{"compound": "P4/nmm NaMgAs(101) on Fd-3m Si(110), fit 3", "method": "r2SCAN+rVV10 with HSE06 band edges", "valence band offset (film relative to the substrate) [eV]": 0.249, "conduction band offset (film relative to the substrate) [eV]": 0.889}
{"compound": "P63/mmc AgCoO2(10-10) on P4mm BaTiO3(110)", "method": "r2SCAN+rVV10 with HSE06 band edges", "valence band offset (film relative to the substrate) [eV]": 1.28, "conduction band offset (film relative to the substrate) [eV]": 0.787}
{"compound": "CaSe(100) (Fm-3m)/Ge(100) (Fd-3m), coincidence cell 4", "method": "r2SCAN+rVV10 with HSE06 band edges", "valence band offset (film relative to the substrate) [eV]": -1.75, "conduction band offset (film relative to the substrate) [eV]": 0.424}
{"compound": "PtF4(010) (Fdd2)/Ga2O3(100) (C2/m)", "method": "r2SCAN+rVV10 with HSE06 band edges", "valence band offset (film relative to the substrate) [eV]": -1.32, "conduction band offset (film relative to the substrate) [eV]": -2.18}
{"compound": "MoSe2(0001) (P63/mmc)/ZrSe2(0001) (P-3m1)", "method": "r2SCAN+rVV10 with HSE06 band edges", "valence band offset (film relative to the substrate) [eV]": 0.429, "conduction band offset (film relative to the substrate) [eV]": 0.984}
{"compound": "InSb(110) (F-43m)/SnO2(100) (P42/mnm), coincidence cell 4", "method": "r2SCAN+rVV10 with HSE06 band edges", "valence band offset (film relative to the substrate) [eV]": 3.27, "conduction band offset (film relative to the substrate) [eV]": 0.502}
{"compound": "TaBO4(110) (I41/amd)/GeTe(100) (Fm-3m)", "method": "r2SCAN+rVV10 with HSE06 band edges", "valence band offset (film relative to the substrate) [eV]": -4.85, "conduction band offset (film relative to the substrate) [eV]": 0.159}
{"compound": "SnNb2O6(100) (C2/c)/SiO2(10-10) (P3221)", "method": "r2SCAN+rVV10 with HSE06 band edges", "valence band offset (film relative to the substrate) [eV]": 2.99, "conduction band offset (film relative to the substrate) [eV]": -2.40}
{"compound": "BaSnO3(100) (Pm-3m)/AgIn5Se8(001) (P-42m)", "method": "r2SCAN+rVV10 with HSE06 band edges", "valence band offset (film relative to the substrate) [eV]": -0.534, "conduction band offset (film relative to the substrate) [eV]": 0.870}
{"compound": "Si2N2O(110) (Cmc21)/AlP(110) (F-43m)", "method": "r2SCAN+rVV10 with HSE06 band edges", "valence band offset (film relative to the substrate) [eV]": -1.33, "conduction band offset (film relative to the substrate) [eV]": 3.06}
{"compound": "Al2O3(01-12) (R-3c)/P2O5(100) (Pnma)", "method": "r2SCAN+rVV10 with HSE06 band edges", "valence band offset (film relative to the substrate) [eV]": 3.68, "conduction band offset (film relative to the substrate) [eV]": 4.27}
{"compound": "Bi2Al4O9(100) (Pbam)/Cu2ZnGeTe4(001) (I-4)", "method": "r2SCAN+rVV10 with HSE06 band edges", "valence band offset (film relative to the substrate) [eV]": -2.47, "conduction band offset (film relative to the substrate) [eV]": 0.996}